When intermetallic Ho₅Au₂Bi [#140] is calculated with r²SCAN, the mean atomic volume is 26.3 Å³/atom.
We ran r2SCAN+rVV10 on cesium neptunium plutonium telluride (Cs₂Np₂PuTe₆) [#12] and found that its mean atomic volume is 42.9 Å³/atom.
When YSc2Al3 [P4/mmm] is calculated with r²SCAN, the mean atomic volume is 20.5 Å³/atom.
When chromium phosphide (Cr₃P) [#223] is calculated with r²SCAN, the mean atomic volume is 10.8 Å³/atom.
When MoPt14Zn [P4/mmm] is calculated with r²SCAN, the mean atomic volume is 15.1 Å³/atom.
When Ca5Rh2 [C2/c] is calculated with r²SCAN, the mean atomic volume is 28.1 Å³/atom.
When intermetallic ScHfZn₄ [#216] is calculated with r²SCAN, the mean atomic volume is 16.3 Å³/atom.
When Y3Mg3RhPtCu [P-6] is calculated with r²SCAN, the mean atomic volume is 20.9 Å³/atom.